We ran r2SCAN+rVV10 on NdCe$_2$Rb$_3$S$_6$ (C2/m, monoclinic) and found that its other spins edge below the valence band top is 2.03 eV and its other spins edge above the conduction band bottom is 0.10 eV.
When GaRh$_2$YCa (Imm2, orthorhombic) is calculated with r2SCAN, the permittivity at 633 nm (ε1) is 0.46 and the permittivity at 633 nm (ε2) is 13.
We ran r2SCAN on Ni$_4$LaCaGe$_4$ (P4/mmm, tetragonal) and found that its unscreened plasma energy of free electrons is 4.54 eV, its least unscreened plasma energy over polarisations is 4.48 eV, its lowest plasmon is 15.17 eV, its sunlight absorbed by an opaque piece is 44 %, its daylight through a 10 nm film is 38 % and its width of hyperbolic range is 0.00 eV.
We ran r2SCAN on UAc$_3$Ce$_2$N$_6$ (C2/m, monoclinic) and found that its states at Fermi level with spin-orbit coupling is 0.31 per eV per atom.
We ran r2SCAN on BaCl$_2$O$_8$ (Fddd, orthorhombic) and found that its formation energy is -0.74 eV per atom. In experiments on BaCl2O8 (phase not stated), the formation enthalpy is -807 kJ/mol (single crystal).
We ran r2SCAN+U on FeCoYO$_5$ (P2$_1$/c, monoclinic) and found that its net magnetic moment is 0.00 μB per atom.
When ScBiS$_3$ (P2$_1$/m, monoclinic) is calculated with r2SCAN+rVV10, the elastic constant (C46) is 1.0 GPa.
We ran r2SCAN on CsOsP$_2$O$_8$ (P$\bar{3}$, trigonal) and found that its Curie Weiss temperature is -181 K.
We ran r2SCAN on Pt$_3$Mn$_2$Mg (P4/mmm, tetragonal) and found that its quadrupole coupling size (Mn) is 17.5 MHz and its highest NQR line (Mn) is 5.24 MHz.
We ran r2SCAN on Ti6In2O (Fm-3m) and found that its energy above hull is 29 meV/atom, its cohesive energy is 4.78 eV/atom and its density is 6.13 g/cm³.
When Pt$_3$Co$_3$Ti$_2$ (Pmmm, orthorhombic) is calculated with r2SCAN, the absorption of a small sphere in water (400 to 700 nm) is 7.0 μm²/μm³ and the absorption of a small sphere in water (700 to 1350 nm) is 1.6 μm²/μm³.
When RhNiY$_6$ (Pmc2$_1$, orthorhombic) is calculated with r2SCAN, the mean Bader charge (Y) is 0.92 e, the mean Bader charge (Ni) is -2.61 e and the mean Bader charge (Rh) is -2.89 e.
When TiCoPdSn (I-4m2) is calculated with r2SCAN + SOC, the orbital moments (spins along c, Ti) is -0.006 μB, the orbital moments (spins along c, Co) is 0.057 μB, the orbital moments (spins along c, Pd) is 0.009 μB, the orbital moments (spins along a, Ti) is -0.006 μB, the orbital moments (spins along a, Co) is 0.054 μB and the orbital moments (spins along a, Pd) is 0.001 μB.
We ran r2SCAN+rVV10 on NpAg$_3$Cl$_7$ (Cm, monoclinic) and found that its formation energy is -1.31 eV per atom.
When ScMgIr4 (F-43m) is calculated with r2SCAN, the reflectance (450 nm) is 68 %, the reflectance (550 nm) is 73 %, the reflectance (633 nm) is 67 % and the reflectance (650 nm) is 65 %.
We ran r2SCAN on MnCr2HfS6 (R3) and found that its quadrupole coupling size (Hf) is 133 MHz and its highest NQR line (Hf) is 28.4 MHz.